Simulation summary

We ran r²SCAN+rVV10 on SnAgLaSe3 in P21/m, #11 and found that its electron effective mass along a direction 4° from [101] is 0.56 m_0, its electron m* (∥ b) is 0.71 m_0 and its [10−1]-direction electron mass is 1.1 m_0.
When NiCO4 in P21, #4 is calculated with r²SCAN+U, the electron m* (∥ a) is 3.0 m_0.
When BaF2 in P63/mmc is calculated with DFT (r2SCAN), the mn* parallel to the (001) plane is 0.66 m_0 and the electron mass parallel to the c-axis is 0.55 m_0.
We ran DFT (r2SCAN) on CrAl2S4 in P-1, #2 and found that its electron effective mass along a direction 5° from [1−11] is 0.30 m_0, its electron effective mass along a direction 11° from [1−1−1] is 1.8 m_0 and its electron effective mass along a direction 26° from [110] is 9.4 m_0.
When NbSeBr in R3m, #160 is calculated with DFT (r2SCAN), the mn* parallel to the (001) plane is 4.5 m_0 and the electron mass parallel to the c-axis is 4.7 m_0.
When CaAgC2O6 in C2/c, #15 is calculated with DFT (r2SCAN), the electron effective mass in a direction tilted 13 degrees from the perpendicular to the ab plane is 5.5 m_0, the conduction-band effective mass at 13° from the a axis is 17 m_0 and the electron m* (∥ b) is 46 m_0.
When Nb2SrFr2O7 in C2/m, #12 is calculated with DFT (r2SCAN), the electron m* (∥ a) is 0.39 m_0 and the electron m* (∥ b) is 0.44 m_0.
We ran r²SCAN+rVV10 on Nb2Ba3S9 in P21/c, #14 and found that its electron effective mass along a direction 21° from [10−1] is 1.2 m_0, its electron m* (∥ b) is 1.3 m_0 and its electron effective mass along a direction 24° from [101] is 5.4 m_0.